With hybrid DFT (HSE06), we obtain for a neutral Mg-on-In antisite in Mg3Rh2PdIn3 (space group P-62m) (27-atom cell, from the pure elements) (remark: doubtful: it includes the strain energy of another functional's geometry) a formation enthalpy of 0.07 eV.

Calculations on the (010) surface of TiMo (space group Pmmn) (14.1 Å film) with HSEsol (remark: doubtful: it includes the strain energy of another functional's geometry) yield a surface formation energy of 2.95 J m⁻².

Calculations on NbWMo (110) (space group C2/m) (film thickness 7.8 Å) with DFT (PBEsol) yield a theoretical electronic band gap of 0.00 eV.

With PET-MAD-S 1.6 (machine-learned potential), we obtain for neutral Al_P (site 3 of 4) in Ga3AlN2P2 (space group P1) (pure-element reservoirs, 32-atom supercell) a formation enthalpy of 2.70 eV.

With optB88-vdW, we obtain for Au_Zn in Pt9CuZn2 (space group P4/mmm) (25% Au doping) a near-Fermi-level density of states (DOS, window half-width ≈ 0.4 eV) of 0.838 states/eV per atom.

With DFT (r2SCAN), we obtain for Mg4In4Sn (space group I4/mmm) a near-Fermi-level density of states (DOS, window half-width ≈ 0.4 eV) of 0.376 states/eV per atom.

With DFT-LDA, we obtain for Mg_Sc (site 2 of 2) in Y3Sc2In3N8 (space group Cm) (1/4 substitution) (remark: doubtful: it includes the strain energy of another functional's geometry) a ΔE_sub of 3.97 eV.

With DFT (r2SCAN), we obtain for the (100) surface of HfO2 (space group Pbcn) (9.8 Å film) a surface formation energy of 2.05 J m⁻².

With DFT (r2SCAN), we obtain for TaNb2Mo2Si10 (010) (space group Fmmm) (film thickness 8.0 Å) a surface formation energy of 2.00 J m⁻².

Calculations on AgCo4MnTe5Se3 (space group Cm) with hybrid DFT (HSE06) yield a theoretical electronic band gap of 0.00 eV.

Calculations on BaPtZnIn (11-20) (space group R3m) (film thickness 9.0 Å) with hybrid DFT (HSE06) yield a theoretical electronic band gap of 0.00 eV.

Calculations on neutral Al_Au in Sr2Au2Al (space group Fdd2) (30 atoms/cell) with HSE12s yield a near-Fermi-level density of states (DOS, window half-width ≈ 0.4 eV) of 0.491 states/eV per atom.

Calculations on Ni_Au (6-fold site) in Au7ZnIn2Sb2 (space group Fmmm) (1/14 substitution) with DFT (r2SCAN) yield a near-Fermi-level density of states (DOS, window half-width ≈ 0.4 eV) of 0.353 states/eV per atom.

With PET-OMAD-S (machine-learned potential), we obtain for Ba2Y2Te3SeH2 (space group Fmmm) a bulk modulus K of 43 GPa.

With DFT (r2SCAN), we obtain for a neutral Si vacancy (next to 2 Hf, 4 Pt and 2 Si) in HfMoPt4Si6 (space group Pm) (24-atom cell) an average nearest-neighbor outward relaxation at the defect site of 0.058 Å and a largest displacement of a host atom of 0.337 Å.

With GAM, we obtain for Au2In (101) (space group I4/mcm) (film thickness 9.1 Å) (remark: doubtful: it includes the strain energy of another functional's geometry) a surface formation energy of 0.29 J m⁻².

Calculations on Hf2TiMo3N6 (space group P1) with DFT (r2SCAN) yield a unit cell dimension a of 5.067 Å, a length of lattice vector b of 5.067 Å and a cell length c of 6.404 Å.

Calculations on C substituting for O (next to 1 In and 2 Ta) in wolframite InTaO4 (space group P2/c) (1 in 16) with BLYP yield a ΔE_sub of 7.63 eV.

Calculations on Fr2WBr6 (space group Fm-3m) with r²SCAN+rVV10 yield an E_form of -1.41 eV atom⁻¹.

With DFT (r2SCAN), we obtain for V2GeO6 (100) (space group C2/m) (film thickness 13.8 Å) a mean nearest-neighbor separation of 1.827 Å, a slab thickness between the outermost nuclei of 13.19 Å and a minimum interatomic distance of 1.788 Å.

With DFT (PBEsol), we obtain for neutral V_Te (5-fold site) in CsLaCdTe3 (space group Cmcm) (36 atoms/cell) a theoretical largest energy gap near the Fermi level of 1.306 eV and a theoretical HOMO-LUMO energy gap ΔE_HL of 1.306 eV.

Calculations on Cu2ZnSiO4 (010) (space group C2/m) (film thickness 7.0 Å) with HSE12 yield a theoretical electronic band gap of 2.76 eV.

With MACE-MPA-0 (machine-learned potential), we obtain for Ti2MnIn (space group P4/mmm) (remark: doubtful: it relaxed to a cell whose proportions differ from the given one's by over 8%) a Hill shear modulus of 32.25 GPa, a Hill-averaged Young's modulus of 87.49 GPa, a c11 of 193.8 GPa, a c12 of 37.35 GPa, a c13 of 89.19 GPa and a c33 of 107.8 GPa.

With DFT (r2SCAN), we obtain for the (10-10) surface of Hf4In2BN (space group P-3m1) (8.6 Å film) a surface formation energy of 2.30 J m⁻².

With OFR2, we obtain for Ni_Ga in wurtzite GaAs (space group P63mc) (1/18 substitution) (remark: doubtful: the moment doesn't fit the electron count, so bands are partly filled on this k-mesh) a net spin magnetisation per cell of 1.499 μB and a largest atomic spin magnetic moment of 0.787 μB.

With PET-OMat-S (machine-learned potential), we obtain for Zr8C3N2 (110) (space group C2/m) (film thickness 16.7 Å) a surface formation energy of 1.68 J m⁻².

Calculations on TiTaGe (001) (space group I4/mmm) (film thickness 7.1 Å) with hybrid DFT (HSE06) yield a theoretical electronic band gap of 0.00 eV.

Calculations on Ti5CN4 (110) (space group I4/mmm) (film thickness 8.4 Å) with hybrid DFT (HSE06) yield a theoretical electronic band gap of 0.00 eV.

Calculations on BaRuIrGe2 (100) (space group I-4m2) (film thickness 17.1 Å) with r²SCAN+SOC yield a near-Fermi-level density of states (DOS, window half-width ≈ 0.2 eV) of 0.440 states/eV per atom.

With SCAN, we obtain for neutral V_Hf (14-fold site) in Hf6RuGa2 (space group P-62m) (pure-element reservoirs, 27-atom supercell) (remark: doubtful: it includes the strain energy of another functional's geometry) a formation enthalpy of 3.00 eV.

Calculations on neutral V_P (site 1 of 3) in W2P3 (space group C2/m) (30 atoms/cell) with DFT (r2SCAN) yield an average nearest-neighbor outward relaxation at the defect site of 0.016 Å and a largest displacement of a host atom of 0.122 Å.

With PET-OMAD-S (machine-learned potential), we obtain for a neutral Au vacancy (site 1 of 4) in Au4Ag5InSn2 (space group P3m1) (48-atom cell, from the pure elements) a formation enthalpy of 0.85 eV.